Simulation summary

## monoclinic (P21/c) ZrO2 with Sn on 3.12% of the cation sites and uncompensated vacancies on 1.56% of the O sites, stress-free, one quasi-random Zr31SnO63 cell
r²SCAN+rVV10 results
mass per unit volume: 5.871 g cm⁻³
effective polar-mode frequency: 342 cm⁻¹

## a-Al2O3 with F coverage of 7.2 nm⁻², surface F atom (bonded to Al, and to Al of the adsorbate; 0.4 Å above the adsorbate-free surface's top heavy atom) beside intact adsorbed AlMe2Cl, coverage = 0.90/nm2
r²SCAN+rVV10 results
remark: one small patch, and a learned potential made the glass; the surface is metastable, as it has a lower form; a bond of the surface opens
d(F–Al): 1.75 Å
bond length between surface F and adsorbate Al: 1.84 Å

## Ru at the fcc Cu Σ5 (310)[001] symmetric tilt GB, one solute per 0.81 nm² of boundary area
r2SCAN results
remark: not checked against measurements
free surface segregation energy E_seg (bulk Cu substitutional reference, as-cleaved solute site, exothermic negative): 0.62 eV

## magnesium- and tantalum-codoped wurtzite GaN, with 16.7% and 8.33% of cation sites occupied, respectively, fully relaxed, single Ga36Mg8Ta4N48 SQS
PBEsol results
remark: not checked against measurements
basal-plane static dielectric constant at fixed strain: 10.72
static dielectric constant along c at fixed strain: 12.08

## *SiH3Br → *SiH2Br + *H over Mo(110)
optB88-vdW//rev-vdW-DF2 results
remark: not checked against measurements
reaction energy with each species adsorbed separately: -0.42 eV

## gaseous Ni(CH3O)Cl
ωB97M-V//ωB97X-D3(BJ) results
spin multiplicity of the ground state: 3

## gas-phase reaction Al(N(CH3)2)2(dmap) → Al(CH3N(CH2)CH2CH(CH3)O)(N(CH3)2) + HN(CH3)2, dmap: 1-dimethylamino-2-propoxide
r²SCAN-D4//PBE0-D3(BJ) results
remark: the same calculation in ωB97M-V missed its lab check on main-group barriers; the saddle lies below the separated products
ΔH‡_298 (single step): 158.5 kJ mol⁻¹

## clean (110) surface of tungsten, reaction C3H9Si* + H2O → C3H10Si + OH* at a full inhibitor layer of chlorotrimethylsilane (bound by SiMe3Cl → SiC3H9* + Cl*; 2.0 per nm²), surface cell area 1.48 nm²
r²SCAN+rVV10 results
H–Si separation at the saddle point for the bond that forms: 2.91 Å
dTS(O–H) of the bond cleaved in the reaction: 1.28 Å
Si-W interatomic distance at the TS geometry (min. of 3 bonds broken in the reaction): 2.59 Å
longest silicon–tungsten distance in the transition state among the 3 such bonds broken in the reaction: 2.86 Å
shorter of the two scissile carbon–tungsten bond distances at the transition state: 2.62 Å
longer of the two scissile C–W bond lengths in the TS geometry: 2.70 Å

## Ni2Si (Pnma, No. 62), hop of a host Si atom into an adjacent Si vacancy, 3.2 Å hop along (0.42, -0.5, -0.23) in fractional coordinates
r2SCAN results
remark: not checked against measurements
migration barrier: 2.73 eV

## hydroxylated monoclinic HfO2(-111), with 2.3 terminal OH and 2.3 bridging OH per nm², Si atom (in C8H11O2Si; bonded to 2 O and C, and to 2 O of the surface) of the adsorbed product of the step O-H* + SiPh(OMe)3 → O-SiPh(OMe)2* + MeOH, coverage 0.76 per nm²
r²SCAN+rVV10 results
remark: the product may have lower forms
length of the shortest silicon–oxygen bond: 1.77 Å
Si-O bond length (max): 1.80 Å
d(Si–C): 1.89 Å
min. Si-O bond length (to surface): 1.65 Å
maximum Si–O bond distance to the substrate: 1.80 Å
vertical offset Δz from the highest non-H atom of the pre-adsorption surface: 0.4 Å

## gas-phase bond fission of CF3CHO yielding CF3CO + H, parent molecule: trifluoroacetaldehyde
B2GP-PLYP-D3(BJ)//ωB97X-D3(BJ) results
remark: not checked against measurements
bond strength (BDE, 0 K): 3.82 eV

## F⁻-induced Si–Si bond scission in the silicon model cluster Si(SiH3)2(OH)–SiH3 in water, 2 extra explicit H2O, [etchant] = 1 M, associative pathway
PBE0-D3(BJ)/SMD//B3LYP-D4 results
remark: this method missed its lab check; in ωB97M-V/SMD it lies below a neighboring minimum, so is no barrier from that side
free energy of the H-transfer transition state TS3 relative to the isolated reactants at 25 °C: 42.8 kJ mol⁻¹

## hydrogenated amorphous silicon carbide (SiC:H) with 42% H (modelled as Si40C44H60), reaction Si-CH3 + H2O → Si-OH + CH4 of one molecule with one Si-CH3 bond, at one 1.88 Å bond picked for a low transition state, with the attacked Si bonded to 2 C and 2 Si, and the leaving C to 3 H and 1 Si at angles of 108°, 109° and 114° to the bond
PBE0-D3(BJ) on r²SCAN+rVV10 geometries results
remark: the same calculation in r2SCAN+rVV10 missed its lab check on reaction energies; the glass is a bond-switching model
net reaction energy (zero at infinitely separated molecule and glass, byproduct evolved as free gas, exothermic negative): -1.09 eV

## bare buckled-dimer Ge(100), p(2×2) cell, following bromine adsorption to 4.7 × 10¹⁴ cm⁻², removal of one surface atom as GeBr2(g), 1.28 nm² supercell
RPBE//r²SCAN+rVV10 results
remark: not checked against measurements; an upper bound
ΔE_rem (minimum over sites found, any ligands supplied by the surface): 1.72 eV

## amorphous InGaZnO4, O atom (bonded to 1 In, 1 Ga and 2 Zn; to 1 In, 1 Ga and 1 Zn without the defect; 3.35 Å from the defect) at interstitial H (charge -1; as a hydroxyl; nearest metals Zn at 2.4 Å, In at 2.6 Å, In at 2.6 Å, Zn at 2.8 Å and In at 3.2 Å)
r2SCAN results
remark: such values missed their lab check; a learned potential made the glass; it may ionize in a larger cell; metals trap two of the electrons, and in HSE06 such forms are almost never as stable as charge +1; includes a lasting rearrangement of the glass
C_Q(¹⁷O): 2.05 MHz
EFG asymmetry parameter η: 0.89

## amorphous In-Ga-Zn oxide (In:Ga:Zn = 3:1:2), O atom (bonded to 1 In and 2 Ga; 2.75 Å from the defect) at an O vacancy holding one H (charge +1; as H on metal; the missing O was bonded to 2 In and 1 Ga; nearest metals Ga at 1.8 Å, In at 2.2 Å, In at 2.4 Å, Ga at 3.4 Å and Zn at 3.5 Å)
r2SCAN results
remark: such values missed their lab check; a learned potential made the glass
C_Q(¹⁷O): 4.38 MHz
EFG asymmetry parameter η: 0.18

## the gas-phase reaction Ta(NEt2)5 → Ta(NHEt)(NEt2)4 + C2H4
transition-state theory on r²SCAN-D4//PBE0-D3(BJ) results
remark: not checked against measurements
lg(k∞/s⁻¹) at T = 200 °C: -17.9
lg(k∞/s⁻¹) at T = 300 °C: -12.4
lg(k∞/s⁻¹) at T = 400 °C: -8.6

## a-InGaZnO (In:Ga:Zn = 1:3:6), O atom (bonded to 1 Ga and 3 Zn; 3.53 Å from the defect) at an O vacancy holding two H (charge +2; as one H on metal and a hydroxyl; the missing O was bonded to 1 Ga and 3 Zn; nearest metals Ga at 1.7 Å, Zn at 2.0 Å, Zn at 2.1 Å, Zn at 2.4 Å and Ga at 3.3 Å)
r2SCAN results
remark: such values missed their lab check; a learned potential made the glass; includes a lasting rearrangement of the glass
C_Q(¹⁷O): 2.09 MHz
EFG asymmetry parameter η: 0.86

## reactant complex of the gas-phase reaction Al(CH3CH(CH3)O)(CH3)2 + Si(OH)(OSiH3)3 → Al(OSi(OSiH3)3)(CH3CH(CH3)O)(CH3) + CH4, singlet; second reactant: a molecular model of a lone silanol; surface modeled: silica
PW6B95-D3(BJ)//ωB97X-D3(BJ) results
remark: not checked against measurements
ΔH(298 K) relative to separated reactants: -103.9 kJ mol⁻¹

## clean AlN(10-10) slab, Cl atom (bonded to Al of the surface) of reacted SiH2Cl2 (split into ClH2Si (on Al and N) and Cl (on Al)), coverage = 1.08/nm2
PBEsol ΔSCF on r²SCAN+rVV10 geometries results
remark: its lab check passed, but had no case like this; other products may be lower
Cl 2p3/2 core ionization energy (relative to the vacuum level of the surface with no adsorbate, calibrated using one experimental peak): 204.22 eV

## amorphous In-Zn mixed oxide with a molar In-to-Zn ratio of 1:3, Zn atom (bonded to 4 O; 2.79 Å from the defect) at an O vacancy holding one H (charge -1; as H on metal; the missing O was bonded to 1 In and 3 Zn; nearest metals Zn at 1.9 Å, Zn at 2.0 Å, Zn at 2.1 Å, In at 2.1 Å and Zn at 3.0 Å)
HSE06 on r²SCAN geometries results
remark: such values missed their lab check; a learned potential made the glass; it may ionize in a larger cell; metals trap two of the electrons, and in HSE06 such forms are almost never as stable as charge +1
⁶⁷Zn quadrupole coupling C_Q (eQV_zz/h): 30.6 MHz

## wet-etch step in which HF2⁻(aq) cleaves the Si-Si bond of SiH3-SiH3 (cluster model of Si), 3 extra explicit H2O, [etchant] = 1 M, associative pathway
PBE0-D3(BJ)/SMD//B3LYP-D4 results
remark: this method missed its lab check
relative Gibbs energy of the pre-reactive complex (25 °C, separated reactants as zero): 27.8 kJ mol⁻¹
ΔG_TS1 vs. isolated reactants (Si–F bond making plus 2 H transfers, T = 25 °C): 67.5 kJ mol⁻¹
ΔG(INT1, adduct) at 25 °C relative to separated reactants: 60.9 kJ mol⁻¹
G(INT2) − G(separated reactants) at 25 °C (bond broken, new group on the center): 100.3 kJ mol⁻¹
Gibbs free energy change ΔG from the free reactants to the 3rd intermediate (bond broken, central atom bearing a new group) at 25 °C: 96.6 kJ mol⁻¹
product-complex free energy at 25 °C, referenced to the free reactants: -51.1 kJ mol⁻¹

## Mo2N (I41/amd, No. 141), free-standing [001] NW (diameter 0.59 nm), 18 atoms per unit cell, composition Mo12N6
RPBE on rescaled r²SCAN geometries results
remark: this method missed its lab check on elements' work functions; counted from a Fermi level inside its gap
WF: 3.56 eV

## the reaction CN* → C* + N* on Al-terminated Al3Ta(110)
rev-vdW-DF2 results
remark: not checked against measurements
reaction energy with each species adsorbed separately: 0.29 eV

## NiSi (Pnma, No. 62), random vacancies on the Ni sublattice, 6% of Ni sites, equivalent to 3.1 per 100 total lattice sites, no thermal vibrations, isotropic average
PBEsol + Kubo-Greenwood results
remark: not checked against measurements
residual resistivity ρ0: 30.2 μΩ·cm
ρ_res/c (c = defect concentration): 9.7 μΩ cm per % of sites

## the aqueous reaction H2O2 + SiH2(OH)(SiH3) → H2O + SiH2(OH)(OSiH3), undissociated molecules at 1 mol/L in pure water, no explicit solvent
r²SCAN-D4/SMD//B3LYP-D4 results
remark: checked against only a few measurements
ΔrG(25 °C): -525.4 kJ mol⁻¹

## Br-modified H-Si(111) (originally one H on each top Si, 2.6 Br/nm² in place of H), recoil ejection of Br from the surface, single trajectory, topmost Br bonded to 1 surface Si atom and given 4.817 eV of kinetic energy along the outward normal, 1.15 nm² supercell, T = 0 K
r²SCAN molecular dynamics results
peak retarding force on the recoiling bromine atom: 2.35 eV/Å
vertical distance risen by Br at the point of strongest force: 0.73 Å
polar ejection angle θ as the Br clears the surface: 0 deg
lateral KE of the ejected Br as it comes clear: 0.00 eV
kinetic energy of the substrate when Br clears the surface: 0.42 eV
max. displacement in the slab as the Br gets clear: 0.29 Å

## a-InGaZnO (In:Ga:Zn = 2:1:1), O atom (bonded to 4 In; 3.28 Å from the defect) at interstitial H (charge +1; as a hydroxyl; nearest metals Zn at 2.5 Å, Ga at 2.5 Å, In at 2.6 Å, Ga at 2.7 Å and In at 2.8 Å)
LAK on r²SCAN geometries results
remark: such values missed their lab check; a learned potential made the glass
C_Q(¹⁷O): -2.92 MHz

## gaseous MoCp2Me2⁻, doublet, anion of: bis(cyclopentadienyl)dimethylmolybdenum
ωB97X-D3(BJ) results
zero point energy (ZPE): 6.502 eV

## polar orthorhombic (Pca21) ZrO2 with Sc on 6.25% of the cation sites and compensating vacancies on 1.56% of the O sites, film constrained in plane to the (111) net of the polar phase, biaxially strained by +1%, own lowest-energy orientation, alloy modeled by one Zr30Sc2O63 SQS
HSE06 on r²SCAN+rVV10 geometries results
remark: not checked against measurements
energy relative to the polar orthorhombic Pca2_1 film: 0.0 meV per formula unit

## gaseous ZrOI2, name: diiodooxozirconium
r²SCAN-D4//ωB97X-D3(BJ) results
remark: not checked against measurements
vertical IE: 9.36 eV
adiabatic IP: 9.05 eV
EA_adiab: 2.34 eV

## a-Si3N4 with 4.3 NH2/nm² and 4.3 NH/nm², reaction N-H* + Hf(NMe2)4 → N-Hf(NMe2)3* + HNMe2 (Hf(NMe2)4 = tetrakis(dimethylamido)hafnium), surface cell area 1.16 nm²
r²SCAN+rVV10 results
remark: crowded by its periodic images; one patch of a glass that a learned potential made; the slab has a lower form
QTAIM charge of the reacting Hf atom at the transition state: 2.50 e